compound & case & functional & result \\
\hline
second intermediate in the aqueous oxidation of the Ge-Ge bond of GeF3-GeH3 (a cluster model of germanium) by HO2⁻ & 3 further explicit waters, etchant at 1 mol/L, multistep oxidation; at this point: adduct & ωB97M-V/SMD//B3LYP-D4 & Ge–Ge(leaving group) Wiberg bond index 0.87; central Ge atomic charge (IAO) 1.44 e; IAO charge on the leaving Ge 0.21 e \\
the first intermediate in the aqueous cleavage of the Ge-Ge bond of GeH(OH)2-GeH3 (a cluster model of germanium) by HF & 3 further explicit waters, etchant at 1 mol/L, associative path; at this point: adduct & ωB97M-V/SMD//B3LYP-D4 & Ge–Ge(leaving group) Wiberg bond index 0.93; central Ge atomic charge (IAO) 1.08 e; IAO charge on the leaving Ge 0.24 e; Wiberg bond order of the new Ge–F bond 0.37 \\
first transition state in the aqueous cleavage of the Ge-Ge bond of Ge(GeH3)3-GeH3 (a cluster model of germanium) by F⁻ & 3 further explicit waters, etchant at 1 mol/L, direct path with no adduct; at this point: Ge-F forms and Ge-Ge breaks & ωB97M-V/SMD//B3LYP-D4 & Ge–Ge(leaving group) Wiberg bond index 0.06; central Ge atomic charge (IAO) 0.45 e; IAO charge on the leaving Ge -0.39 e; Wiberg bond index of the forming Ge–F bond 0.52 \\